DFT results

At the DFT (r2SCAN) level, an In atom (bonded to 5 O; 3.67 Å from the defect) at an O vacancy (charge +2; the missing O was bonded to 2 In and 1 Zn; nearest metals In at 2.6 Å, In at 2.6 Å, Zn at 2.9 Å, Ga at 3.1 Å and In at 3.5 Å) in amorphous 3:1:1 indium-gallium-zinc oxide (remark: such values missed their lab check, which had only other elements; a learned potential made the glass; includes a lasting rearrangement of the glass) shows a ¹¹⁵In quadrupole coupling C_Q (eQV_zz/h) of 312 MHz and an asymmetry parameter of the nuclear quadrupole interaction of 0.59.

According to HSE06 on r²SCAN geometries, an In atom (bonded to 6 O at 2.06 to 2.38 Å) in am-In2O3 (quenched structure 3, no defects) (remark: such values missed their lab check, which had only other elements; a learned potential made the glass) has a ¹¹⁵In quadrupole coupling C_Q (eQV_zz/h) of 286 MHz.

According to HSE06 on r²SCAN geometries, an In atom (bonded to 6 O at 2.11 to 2.53 Å) in amorphous In-Ga oxide (In:Ga = 3:1) (defect-free, quenched sample 4) (remark: such values missed their lab check, which had only other elements; a learned potential made the glass) has a ¹¹⁵In quadrupole coupling C_Q (eQV_zz/h) of 257 MHz.

According to HSE06 on r²SCAN geometries, an In atom (bonded to 5 O; 3.02 Å from the defect) at an O vacancy holding one H (charge +1; as H on metal; the missing O was bonded to 3 In and 1 Ga; nearest metals Ga at 1.9 Å, In at 2.3 Å, In at 2.4 Å, In at 2.5 Å and In at 3.0 Å) in reduced-density amorphous InGaZnO4 (ρ = 5.53 g cm⁻³) (remark: such values missed their lab check, which had only other elements; a learned potential made the glass) has a ¹¹⁵In quadrupole coupling C_Q (eQV_zz/h) of -235 MHz.

According to DFT (r2SCAN), an In atom (bonded to 6 O; 2.86 Å from the defect) at interstitial H (charge -1; as H on metal; nearest metals Ga at 1.7 Å, Ga at 2.2 Å, In at 2.3 Å, In at 2.9 Å and Ga at 3.1 Å) in a-InGaO (In:Ga = 1:1) (remark: such values missed their lab check, which had only other elements; a learned potential made the glass; usually not the lowest form at this charge; includes a lasting rearrangement of the glass) has a ¹¹⁵In quadrupole coupling C_Q (eQV_zz/h) of 258 MHz and an asymmetry parameter of the nuclear quadrupole interaction of 0.79.

At the LAK on r²SCAN geometries level, an In atom (bonded to 5 O at 2.07 to 2.32 Å) (the higher in coupling of 2 such) in amorphous In-Ga-Zn oxide (In:Ga:Zn = 2:1:1) (defect-free, quenched sample 7) (remark: such values missed their lab check, which had only other elements; a learned potential made the glass; the sign means little, as η is near 1) shows a ¹¹⁵In quadrupole coupling C_Q (eQV_zz/h) of 85 MHz.

According to DFT (r2SCAN), an In atom (bonded to 6 O; 3.64 Å from the defect) at interstitial H (charge -1; as a hydroxyl; nearest metals Zn at 2.3 Å, Ga at 2.4 Å, In at 2.6 Å, In at 2.6 Å and In at 2.9 Å) in amorphous In-Ga-Zn oxide (In:Ga:Zn = 10:1:1) (remark: such values missed their lab check, which had only other elements; a learned potential made the glass; it may ionize in a larger cell; metals trap two of the electrons, and in HSE06 such forms are almost never as stable as charge +1; includes a lasting rearrangement of the glass; the sign means little, as η is near 1) has a ¹¹⁵In quadrupole coupling C_Q (eQV_zz/h) of -122 MHz and an asymmetry parameter of the nuclear quadrupole interaction of 0.93.

According to HSE06 on r²SCAN geometries, an In atom (bonded to 6 O; 3.75 Å from the defect) at an O vacancy holding two H (charge 0; as two H on metals; the missing O was bonded to 2 In and 1 Ga; nearest metals Ga at 1.8 Å, In at 2.1 Å, Zn at 3.0 Å, In at 3.2 Å and Zn at 3.4 Å) in amorphous 5:1:6 indium-gallium-zinc oxide (remark: such values missed their lab check, which had only other elements; a learned potential made the glass; includes a lasting rearrangement of the glass) has a ¹¹⁵In quadrupole coupling C_Q (eQV_zz/h) of 264 MHz.

According to HSE06 on r²SCAN geometries, an In atom (bonded to 6 O; 3.32 Å from the defect) at interstitial H (charge -1; as H on metal; nearest metals In at 1.8 Å, In at 2.1 Å, Zn at 2.6 Å, Ga at 3.1 Å and In at 3.2 Å) in amorphous 3:1:2 indium-gallium-zinc oxide (remark: such values missed their lab check, which had only other elements; a learned potential made the glass; usually not the lowest form at this charge) has a ¹¹⁵In quadrupole coupling C_Q (eQV_zz/h) of 203 MHz.

At the DFT (r2SCAN) level, an In atom (bonded to 5 O; 3.91 Å from the defect) at an O vacancy holding one H (charge +1; as H on metal; the missing O was bonded to 3 In and 1 Ga; nearest metals In at 2.2 Å, In at 2.2 Å, In at 2.3 Å, Ga at 2.4 Å and In at 3.1 Å) in amorphous 4:1:1 indium-gallium-zinc oxide (remark: such values missed their lab check, which had only other elements; a learned potential made the glass) shows a ¹¹⁵In quadrupole coupling C_Q (eQV_zz/h) of -81 MHz and an asymmetry parameter of the nuclear quadrupole interaction of 0.32.

According to HSE06 on r²SCAN geometries, an In atom (bonded to 6 O; 3.61 Å from the defect) at interstitial H (charge +1; as a hydroxyl; nearest metals In at 2.4 Å, In at 2.5 Å, In at 2.6 Å, In at 2.8 Å and In at 3.3 Å) in a-InZnO (In:Zn = 5:1) (remark: such values missed their lab check, which had only other elements; a learned potential made the glass) has a ¹¹⁵In quadrupole coupling C_Q (eQV_zz/h) of -105 MHz.